Compound, Space group, Case, Method, Result
quadruple perovskite CaCu₃O₁₂Ti₄, -, element: Cu, "harmonic phonons (r²SCAN+U, with PBEsol+U's Born charges)", r2SCAN+U rms vibrational amplitude of Cu per Cartesian direction at 0 K 0.0395 angstrom; r2SCAN+U rms vibrational amplitude of Cu per Cartesian direction at 298 K 0.0684 angstrom; ω_min over optical modes at Γ and cell-doubling modes (r2SCAN+U) 109 cm⁻¹
As₄Cu₃MgO₁₄, "P1, no. 1", element: Cu, "harmonic phonons (r²SCAN+U, with PBEsol+U's Born charges)", r2SCAN+U rms vibrational amplitude of Cu per Cartesian direction at 0 K 0.0441 angstrom; r2SCAN+U rms vibrational amplitude of Cu per Cartesian direction at 298 K 0.096 angstrom